hexagonal GeSb2Te4 in R-3m, temperature: 600, bands: hse06, doping: 20 | Boltzmann transport at a constant relaxation time (r2SCAN's bands fitted to HSE06's, with spin-orbit coupling) | n-type Seebeck coefficient S (CRTA, n = 10²⁰ cm⁻³, T = 600 K): -133 μV K⁻¹ | electron m*_cond at n = 10²⁰ cm⁻³ and 600 K: 0.33 m0 | n-type Fermi surface complexity factor N_v*K* at 10²⁰ cm⁻³ and 600 K: 2.2 | maximum n-type power factor at 600 K (τ = 10 fs): 76.4 μW/(cm K²) | (S²σ)_max for electron doping along the highest-PF axis (CRTA, τ = 10 fs, T = 600 K): 82.7 μW/(cm K²) | n-type PF_best/PF_worst at 600 K and the optimal doping for the best axis: 1.1
hexagonal tungsten disilicide | Boltzmann transport at a constant relaxation time (r2SCAN's bands fitted to HSE06's, with spin-orbit coupling) | n-type Seebeck coefficient S (CRTA, n = 10²⁰ cm⁻³, T = 600 K): -254 μV K⁻¹ | hole m*_cond at p = 10²⁰ cm⁻³ and 600 K: 0.52 m0 | p-type Seebeck coefficient S (CRTA, p = 10²⁰ cm⁻³, T = 600 K): 206 μV K⁻¹ | n-type PF_best/PF_worst at 600 K and the optimal doping for the best axis: 1.3 | p-type power factor anisotropy at 600 K (best-axis peak over worst-axis value at the same doping): 4.3 | n-type Fermi surface complexity factor N_v*K* at 10²⁰ cm⁻³ and 600 K: 5.7
B6Sc2W in R-3m, temperature: 600, bands: hse06, doping: 20 | Boltzmann transport at a constant relaxation time (r2SCAN's bands fitted to HSE06's, with spin-orbit coupling) | n-type Seebeck coefficient S (CRTA, n = 10²⁰ cm⁻³, T = 600 K): -42 μV K⁻¹ | electron m*_cond at n = 10²⁰ cm⁻³ and 600 K: 0.15 m0 | n-type Fermi surface complexity factor N_v*K* at 10²⁰ cm⁻³ and 600 K: 15.1 | p-type Seebeck coefficient S (CRTA, p = 10²⁰ cm⁻³, T = 600 K): -40 μV K⁻¹ | hole m*_cond at p = 10²⁰ cm⁻³ and 600 K: 0.33 m0 | complexity factor N_v*K* at a hole doping level of 10²⁰ cm⁻³ and T = 600 K: 2.3